Relaxed structures from a DFT study of these cases:
- interstitial B in TiSi2 (Cmcm)
- the rearranged defect that replaces one Ti with B in TiSi2 (Cmcm)
- B on Si's site in TiSi2 (Cmcm)

They can include metastable forms and reference structures, such as a clean host or a free molecule. Learned potentials proposed many of the starting structures, and made any amorphous part.

A periodic cell (BSi143Ti72), relaxed in r2SCAN:
216
Lattice="-10.5825 0 -10.6963 10.5825 0 -10.6963 10.5825 -13.5139 0" pbc="T T T"
Si 1.872 -3.383 -20.392
Ti 7.057 -12.121 -18.719
Ti 10.583 -12.119 -18.719
Si 5.291 -10.132 -18.719
Si 8.819 -10.131 -18.719
Si 3.528 -7.537 -18.719
Si 7.053 -7.543 -18.719
Ti 1.795 -5.359 -18.719
Ti 5.26 -5.359 -18.719
Si 0.012 -3.384 -18.719
B 3.528 -3.395 -18.719
Si -1.758 -0.791 -18.719
Si 1.765 -0.798 -18.719
Si 1.872 -3.383 -17.045
Si 5.183 -3.383 -17.045
Ti 3.528 -1.398 -16.966
Si 8.822 -12.73 -16.936
Si 12.348 -12.73 -16.938
Si 7.055 -10.14 -16.936
Si 10.583 -10.139 -16.936
Ti 5.291 -8.152 -16.937
Ti 8.817 -8.149 -16.936
Si 3.528 -5.961 -16.935
Si 7.044 -5.962 -16.941
Si -1.753 -3.383 -16.936
Ti 0.011 -1.399 -16.943
Ti 3.528 -12.121 -15.151
Ti 7.056 -12.121 -15.152
Ti 10.583 -12.121 -15.154
Ti 14.11 -12.117 -15.154
Si 1.764 -10.132 -15.153
Si 5.291 -10.132 -15.153
Si 8.819 -10.13 -15.153
Si 12.346 -10.13 -15.153
Si 0.002 -7.538 -15.155
Si 3.528 -7.541 -15.156
Si 7.053 -7.538 -15.155
Si 10.582 -7.542 -15.152
Ti -1.76 -5.362 -15.155
Ti 1.771 -5.358 -15.163
Ti 5.284 -5.358 -15.163
Ti 8.815 -5.362 -15.155
Si -3.525 -3.374 -15.151
Si 0.028 -3.374 -15.181
Si 3.528 -3.365 -15.167
Si 7.027 -3.374 -15.181
Si -5.29 -0.79 -15.153
Si -1.76 -0.793 -15.154
Si 1.771 -0.795 -15.161
Si 5.284 -0.795 -15.161
Si 5.291 -12.732 -13.367
Si 8.819 -12.73 -13.37
Si 12.347 -12.732 -13.373
Si 15.873 -12.732 -13.373
Si 3.528 -10.14 -13.37
Si 7.055 -10.139 -13.37
Si 10.583 -10.139 -13.37
Si 14.11 -10.14 -13.371
Ti 8.819 -8.15 -13.37
Ti 1.764 -8.15 -13.373
Ti 5.291 -8.15 -13.373
Ti 12.346 -8.15 -13.368
Si 0.002 -5.964 -13.372
Si 3.528 -5.966 -13.374
Si 7.053 -5.964 -13.372
Si 10.584 -5.964 -13.368
Si -5.292 -3.383 -13.36
Si -1.764 -3.383 -13.37
Si 1.764 -3.383 -13.381
Si 5.291 -3.383 -13.381
Si 8.819 -3.383 -13.37
Ti -3.529 -1.395 -13.368
Ti 0.002 -1.395 -13.373
Ti 3.528 -1.394 -13.373
Ti 7.053 -1.395 -13.373
Ti 0.001 -12.121 -11.587
Ti 3.528 -12.117 -11.587
Ti 7.054 -12.121 -11.587
Ti 10.582 -12.121 -11.588
Ti 14.11 -12.121 -11.589
Ti 17.638 -12.121 -11.588
Si -1.764 -10.13 -11.588
Si 1.764 -10.13 -11.588
Si 5.291 -10.13 -11.588
Si 8.819 -10.13 -11.588
Si 12.346 -10.132 -11.588
Si 15.874 -10.132 -11.588
Si -3.53 -7.538 -11.586
Si -0.001 -7.542 -11.589
Si 3.528 -7.543 -11.59
Si 7.056 -7.542 -11.589
Si 10.585 -7.538 -11.586
Si 14.11 -7.541 -11.584
Ti -5.299 -5.358 -11.578
Ti -1.767 -5.362 -11.586
Ti 1.764 -5.361 -11.59
Ti 5.291 -5.361 -11.59
Ti 8.822 -5.362 -11.586
Ti 12.354 -5.358 -11.578
Si -7.055 -3.365 -11.574
Si -3.556 -3.374 -11.56
Si -0.003 -3.374 -11.59
Si 3.528 -3.373 -11.592
Si 7.058 -3.374 -11.59
Si 10.611 -3.374 -11.56
Si -8.812 -0.795 -11.58
Si -5.298 -0.795 -11.58
Si -1.767 -0.793 -11.586
Si 1.763 -0.79 -11.588
Si 5.292 -0.79 -11.588
Si 8.823 -0.793 -11.586
Si 1.766 -12.73 -9.803
Si 5.289 -12.73 -9.803
Si 8.816 -12.73 -9.805
Si 12.345 -12.727 -9.806
Si 15.875 -12.727 -9.806
Si 19.404 -12.73 -9.805
Si 0 -10.139 -9.805
Si 3.528 -10.139 -9.805
Si 7.055 -10.139 -9.805
Si 10.582 -10.14 -9.805
Si 14.11 -10.14 -9.805
Si 17.638 -10.14 -9.805
Ti 12.346 -8.152 -9.804
Ti 15.874 -8.152 -9.804
Ti -1.766 -8.149 -9.805
Ti 1.763 -8.149 -9.806
Ti 5.292 -8.149 -9.806
Ti 8.821 -8.149 -9.805
Si -3.538 -5.962 -9.799
Si -0.002 -5.967 -9.805
Si 3.528 -5.968 -9.806
Si 7.057 -5.967 -9.805
Si 10.593 -5.962 -9.799
Si 14.11 -5.961 -9.806
Si -1.775 -3.383 -9.805
Si 1.762 -3.383 -9.806
Si 5.293 -3.383 -9.806
Si 8.83 -3.383 -9.805
Ti -7.055 -1.398 -9.775
Ti -3.539 -1.399 -9.798
Ti -0.003 -1.396 -9.805
Ti 3.528 -1.395 -9.806
Ti 7.058 -1.396 -9.805
Ti 10.594 -1.399 -9.798
Si -5.4 -3.383 -9.695
Ti 3.528 -12.117 -8.022
Ti 7.054 -12.119 -8.022
Ti 10.581 -12.121 -8.022
Ti 14.11 -12.121 -8.022
Si 1.764 -10.13 -8.022
Si 5.291 -10.13 -8.022
Si 8.819 -10.131 -8.022
Si 12.346 -10.132 -8.022
Si -0.001 -7.545 -8.022
Si 3.528 -7.545 -8.022
Si 7.056 -7.545 -8.022
Si 10.585 -7.543 -8.022
Ti -1.769 -5.364 -8.022
Ti 1.763 -5.362 -8.022
Ti 5.293 -5.362 -8.022
Ti 8.824 -5.364 -8.022
Si -3.54 -3.384 -8.022
Si -0.005 -3.375 -8.022
Si 3.528 -3.374 -8.022
Si 7.06 -3.375 -8.022
Si -5.293 -0.798 -8.022
Si -1.77 -0.791 -8.022
Si 1.762 -0.789 -8.022
Si 5.293 -0.789 -8.022
Si 5.289 -12.73 -6.241
Si 8.816 -12.73 -6.24
Si 12.345 -12.727 -6.239
Si 15.875 -12.727 -6.239
Si 3.528 -10.139 -6.24
Si 7.055 -10.139 -6.239
Si 10.582 -10.14 -6.239
Si 14.11 -10.14 -6.24
Ti 12.346 -8.152 -6.241
Ti 1.763 -8.149 -6.239
Ti 5.292 -8.149 -6.239
Ti 8.821 -8.149 -6.24
Si -0.002 -5.967 -6.239
Si 3.528 -5.968 -6.239
Si 7.057 -5.967 -6.239
Si 10.593 -5.962 -6.245
Si -1.775 -3.383 -6.24
Si 1.762 -3.383 -6.238
Si 5.293 -3.383 -6.238
Ti -3.539 -1.399 -6.246
Ti -0.003 -1.396 -6.24
Ti 3.528 -1.395 -6.239
Ti 7.058 -1.396 -6.24
Ti 7.054 -12.121 -4.458
Ti 10.582 -12.121 -4.456
Si 5.291 -10.13 -4.456
Si 8.819 -10.13 -4.457
Si 3.528 -7.543 -4.455
Si 7.056 -7.542 -4.455
Ti 1.764 -5.361 -4.455
Ti 5.291 -5.361 -4.455
Si -0.003 -3.374 -4.454
Si 3.528 -3.373 -4.452
Si -1.767 -0.793 -4.458
Si 1.763 -0.79 -4.456
Si 8.819 -12.73 -2.674
Si 12.347 -12.732 -2.671
Si 7.055 -10.139 -2.674
Si 10.583 -10.139 -2.674
Ti 8.819 -8.15 -2.674
Ti 5.291 -8.15 -2.672
Si 3.528 -5.966 -2.671
Si 7.053 -5.964 -2.672
Si 1.764 -3.383 -2.664
Ti 0.002 -1.395 -2.671
Ti 3.528 -1.394 -2.671
